Relaxed structures from a DFT study of the gas-phase protolysis MoO2(NH2)Cl + NH3 → MoO2(NH2)2 + HCl

They can include metastable forms and fragments. Learned potentials proposed many of the starting structures.

The reactants' complex (1 Cl, 5 H, 1 Mo, 2 N and 2 O atoms, singlet), relaxed in ωB97X-D3(BJ):
11
pbc="F F F"
Mo -0.198 0.134 0.388
Cl -1.321 -0.442 -1.599
N -1.826 0.515 1.341
H -2.388 -0.194 1.791
H -2.317 1.397 1.277
O 0.486 -1.074 1.332
O 0.612 1.602 0.476
N 1.54 -0.422 -1.086
H 1.529 0.183 -1.9
H 2.431 -0.317 -0.611
H 1.451 -1.381 -1.408
